DFT results

[ωB97M-V//ωB97X-D3(BJ)] the gas-phase dissociation IrOCl4⁺ (rearranged) → IrCl4 + O⁺ (remark: not checked against measurements): ΔE of dissociation at 0 K = 6.62 eV
[ωB97M-V//ωB97X-D3(BJ)] gas-phase dissociation PtMe3⁻ → PtMe2 + CH3⁻ (remark: not checked against measurements): ΔE of dissociation at 0 K = 3.25 eV
[ωB97M-V//ωB97X-D3(BJ)] the gas-phase dissociation SnF4(NMe3)⁺ (in loosely held pieces) → SnF3(NMe3)⁺ + F (remark: not checked against measurements): ΔE of dissociation at 0 K = 3.03 eV
[ωB97M-V//ωB97X-D3(BJ)] gas-phase dissociation In(tBu)2⁻ → In(tBu) + tBu⁻ (remark: not checked against measurements): ΔE of dissociation at 0 K = 2.28 eV
[ωB97M-V//ωB97X-D3(BJ)] dissociation of SnH(OH)2⁻ into Sn(OH)2⁻ and H in the gas phase (remark: not checked against measurements): ΔE of dissociation at 0 K = 2.78 eV
[ωB97M-V//ωB97X-D3(BJ)] the gas-phase dissociation FeCp(CO)2⁺ → FeCp(CO)⁺ + CO (remark: not checked against measurements; a ground state's spin is unsure): ΔE of dissociation at 0 K = 1.29 eV
[ωB97M-V//ωB97X-D3(BJ)] gas-phase dissociation ScH2(OH)⁺ (rearranged) → ScH2⁺ + OH (remark: not checked against measurements; a ground state's spin is unsure): ΔE of dissociation at 0 K = 5.09 eV
[ωB97M-V//ωB97X-D3(BJ)] the gas-phase dissociation AlOI⁻ → AlO + I⁻ (remark: not checked against measurements): ΔE of dissociation at 0 K = 1.72 eV
[ωB97M-V//ωB97X-D3(BJ)] dissociation of WOI⁻ into WI⁻ and O in the gas phase (remark: not checked against measurements; a ground state's spin is unsure): ΔE of dissociation at 0 K = 7.58 eV
[ωB97M-V//ωB97X-D3(BJ)] dissociation of ZrCl4(NH3)⁻ into ZrCl3(NH3)⁻ and Cl in the gas phase (remark: not checked against measurements): ΔE of dissociation at 0 K = 5.16 eV
[ωB97M-V//ωB97X-D3(BJ)] breakup of the free Se(CF3)⁺ cation into a neutral Se atom and the fragment ion CF3⁺ (remark: not checked against measurements): ΔE of dissociation at 0 K = 1.63 eV
[ωB97M-V//ωB97X-D3(BJ)] the gas-phase dissociation GeMe2I⁺ → GeMe2 + I⁺ (remark: not checked against measurements; a structure keeps a stray imaginary mode): ΔE of dissociation at 0 K = 5.34 eV
[ωB97M-V//ωB97X-D3(BJ)] gas-phase dissociation ZrCl3(OSiMe3)⁺ → ZrCl3⁺ + OSiMe3 (remark: not checked against measurements): ΔE of dissociation at 0 K = 4.04 eV
[ωB97M-V//ωB97X-D3(BJ)] F loss from HfF2(NH3)⁺ to give HfF(NH3)⁺ in the gas phase (remark: not checked against measurements; spin-contaminated): ΔE of dissociation at 0 K = 6.55 eV
[ωB97M-V//ωB97X-D3(BJ)] the gas-phase dissociation WO2(OEt)2⁻ → WO2(OEt)⁻ + OEt (remark: not checked against measurements; a structure keeps a stray imaginary mode): ΔE of dissociation at 0 K = 3.41 eV
[ωB97M-V//ωB97X-D3(BJ)] gas-phase dissociation SiMe2Cl2⁻ → SiMeCl2 + CH3⁻ (remark: not checked against measurements; the ion is at best metastable): ΔE of dissociation at 0 K = 3.81 eV
[ωB97M-V//ωB97X-D3(BJ)] gas-phase dissociation SeH(SiMe3)⁺ → Se(SiMe3)⁺ + H (remark: not checked against measurements): ΔE of dissociation at 0 K = 3.18 eV
[ωB97M-V//ωB97X-D3(BJ)] breakup of the free diatomic anion PdH⁻ into Pd⁻ and a neutral hydrogen atom (remark: not checked against measurements): ΔE of dissociation at 0 K = 2.95 eV
[ωB97M-V//ωB97X-D3(BJ)] gas-phase dissociation GaCl2(dmae)⁻ (rearranged) → GaCl2 + dmae⁻, dmae: 2-dimethylaminoethoxo (remark: not checked against measurements): ΔE of dissociation at 0 K = 3.44 eV
[ωB97M-V//ωB97X-D3(BJ)] the gas-phase dissociation CHF2OCH3⁺ → CH3OCF2 + H⁺, parent molecule: difluoromethyl methyl ether (remark: not checked against measurements): ΔE of dissociation at 0 K = 6.90 eV
[ωB97M-V//ωB97X-D3(BJ)] dissociation of HfCl3(OSiH3)⁻ into HfCl2(OSiH3)⁻ and Cl in the gas phase (remark: not checked against measurements): ΔE of dissociation at 0 K = 4.98 eV
[ωB97M-V//ωB97X-D3(BJ)] the gas-phase dissociation Mo(CO)(NO)⁻ → Mo(CO)⁻ + NO (remark: not checked against measurements; the double hybrid and the other functionals disagree; spin-contaminated; a ground state's spin is unsure): ΔE of dissociation at 0 K = 2.85 eV
[ωB97M-V//ωB97X-D3(BJ)] splitting of a free, rearranged TeO2F⁺ ion into neutral TeOF and a singly charged oxygen cation (remark: not checked against measurements): ΔE of dissociation at 0 K = 6.34 eV
[ωB97M-V//ωB97X-D3(BJ)] Mo(C2H4)(CO)5⁺ → Mo(CO)5⁺ + C2H4 (gas phase) (remark: not checked against measurements; far from the other functionals): ΔE of dissociation at 0 K = 1.58 eV
[ωB97M-V//ωB97X-D3(BJ)] dissociation of ZrF(OH)3⁺ into ZrF(OH)2 and OH⁺ in the gas phase (remark: not checked against measurements): ΔE of dissociation at 0 K = 7.62 eV
[ωB97M-V//ωB97X-D3(BJ)] dissociation of SiCl3(NCO)⁻ into SiCl2(NCO)⁻ and Cl in the gas phase (remark: not checked against measurements): ΔE of dissociation at 0 K = 2.49 eV
[ωB97M-V//ωB97X-D3(BJ)] gas-phase dissociation TiEtCl3⁻ → TiEtCl2 + Cl⁻ (remark: not checked against measurements): ΔE of dissociation at 0 K = 2.88 eV
[ωB97M-V//ωB97X-D3(BJ)] gas-phase dissociation Ir(acac)2⁺ → Ir(acac) + acac⁺ (rearranged), acac: acetylacetonato (remark: not checked against measurements): ΔE of dissociation at 0 K = 6.47 eV
[ωB97M-V//ωB97X-D3(BJ)] gas-phase dissociation TaCl4(OPh)⁺ → TaCl4⁺ + OPh (remark: not checked against measurements): ΔE of dissociation at 0 K = 2.06 eV
[ωB97M-V//ωB97X-D3(BJ)] dissociation of gaseous SiH3(NSi2H6)⁻ into SiH3 and NSi2H6⁻ (remark: not checked against measurements; the ion is at best metastable): ΔE of dissociation at 0 K = 0.98 eV
[ωB97M-V//ωB97X-D3(BJ)] breakup of the free negative ion ZnCl2(C2H4)⁻ into ZnCl(C2H4) and Cl⁻ fragments (remark: not checked against measurements): ΔE of dissociation at 0 K = 1.95 eV
[ωB97M-V//ωB97X-D3(BJ)] gas-phase dissociation MoOCl(NEtMe)⁺ → MoCl(NEtMe)⁺ (rearranged) + O (remark: not checked against measurements): ΔE of dissociation at 0 K = 5.71 eV